Computed values

- ZnIn4P4S in R3m: r2SCAN+rVV10 highest phonon frequency 366 cm-1, highest longitudinal phonon frequency at gamma 366 cm-1, mean phonon frequency 205 cm-1, Debye temperature of the mean phonon frequency 393 K, widest phonon gap 58 cm-1, zero point energy 38.1 meV/atom
- Hf₃Te₂ in I4/mmm, for T = 300 K: r2SCAN+rVV10 cubic forces at classical thermal displacements percent of harmonic 15, four phonon percent of heat carrying phonons scattering 4, tunnelling percent of conductivity 1
- SnCdAg₂Se₄ in I4̄2m: r2SCAN+rVV10 (remark: has imaginary modes) most imaginary phonon frequency -13 cm-1
- γ-MgH₂: r²SCAN electronic permittivity 3.71, ionic permittivity 6.18, refractive index 1.93, birefringence 0.020, reflectance below the gap 0.100, electronic polarisability 3.36 Å³ per formula unit; vs observed: MgH2 (P42/mnm): refractive index 1.95 (at 589 nm, middle principal value)
- SrC2O2N2 in R3c, holes: HSE06+SOC highest power factor over relaxation time (300 K) 22 ×10¹⁰ W/(m K² s), highest power factor over relaxation time (600 K) 17 ×10¹⁰ W/(m K² s), highest power factor over relaxation time (900 K) 17 ×10¹⁰ W/(m K² s)
- AgSrAs in P6₃/mmc, conduction-band electrons: r2SCAN+SOC (remark: The undoped crystal's own electrons and holes change the coefficient by 10 μV/K or more up to 10¹⁸ per cm³ at 600 K and up to 10¹⁹ at 900 K, and the second set's often at heavier doping and lower temperature too. Those values hang on the gap, and on giving electrons and holes the same relaxation time. r2SCAN usually makes a gap too narrow. HSE06 gives these bands a gap of 0.32 eV) Seebeck coefficient at 900 K (doping 1e+18 per cm³) -60 μV/K, Seebeck coefficient at 900 K (doping 1e+19 per cm³) -148 μV/K, Seebeck coefficient at 900 K (doping 1e+20 per cm³) -178 μV/K
- AlLa₃O₆ in Cmc2₁: r²SCAN (remark: signs depend on the cell's orientation) second-harmonic coefficient (d33) -1.52 pm/V, second-harmonic coefficient (d31) 1.26 pm/V, second-harmonic coefficient (d32) 0.57 pm/V
- Ga₂BaO₄ in Cmc2₁: r²SCAN largest longitudinal e 0.79 C/m², largest longitudinal d 8.7 pC/N, largest shear d 10.8 pC/N, size of hydrostatic d 3.3 pC/N, largest longitudinal g 85.8 mV m/N, largest thickness coupling k2 4.6 %